We ran r2SCAN on Hg₂Cd₃SeTe₄ in R3m, no. 160 and found that its volume per atom is 34 A^3/atom.
When GaInNa₂Te₄ in Pmm2, no. 25 is calculated with r2SCAN, the E − E(I-42m ordering) is 4.752 meV/atom.
When TiMo₂WSe₈ in P3m1, no. 156 (uniaxial [11-20] strain of +2.4%) is calculated with BEEF-vdW, the DOS within ~0.4 eV of E_F is 0.198 states/eV per atom, the strain energy per atom is 4.844 meV/atom and the uniaxial stress (tension positive) is 2.851 GPa.
When AgH4WNTe4 in I-4 is calculated with mBJ, the optical transition energy (median) is 2.479 eV.
When Ag₂Te₂Se in C2/m, no. 12 (-3% biaxial strain parallel to (001)) is calculated with PBEsol, the DOS within ~0.2 eV of E_F is 0.486 states/eV per atom and the average in-plane stress (σ_xx + σ_yy)/2 (tensile > 0) is -1.372 GPa.
We ran vdW-DF on ScAuTe2 in R-3m and found that its DOS within ~0.2 eV of E_F is 0.088 states/eV per atom.
When Pd₃S in Cmcm, no. 63 (uniaxial [100] strain of -1.5%) is calculated with r²SCAN+SOC, the DOS within ~0.2 eV of E_F is 0.339 states/eV per atom.
When zinc-blende titanium carbide is calculated with PBEsol+DMFT, the calculated electronic band gap is 0.5 eV.